DFT results

Q: What does hybrid DFT (HSE06) give for RhAl<sub>11</sub>O<sub>18</sub> (space group No. 2) (two solute atoms far from each other)?
A: The calculated widest gap near the Fermi level is 4.579 eV, the calculated gap between filled and empty levels is 4.579 eV and the interaction energy of the pair (negative for attraction) is -0.052 eV.

Q: What does DFT (r2SCAN) give for Pb<sub>2</sub>SrTe<sub>2</sub>Se (space group No. 71)?
A: The volume is 34.0 Å³/atom.

Q: What does hybrid DFT (HSE06) give for Ga2Al3P5 (space group Cm)?
A: The mean distance from P to its 4 nearest neighbours is 2.367 Å.

Task: estimate the DFT (LDA) result for substitutional Pd (site 1 of 2) in germanium (Ge) (space group No. 96) (1 out of 48) (remark: doubtful: it includes the strain energy of another functional's geometry).
Answer: substitution energy 0.75 eV